{"formula": "PdIr2Si2", "sg": "P4/mbm, #127", "case": "(100) facet, 14.0 Å thick film", "xc": "HSEsol+SOC", "remark": "doubtful: it includes the strain energy of another functional's geometry", "surface formation energy [J/m²]": 2.5}
{"formula": "M-YTaO4", "sg": "C2/c", "case": "(110) surface, 9.5 Å film", "xc": "r2SCAN+rVV10", "surface formation energy [J/m²]": 1.4}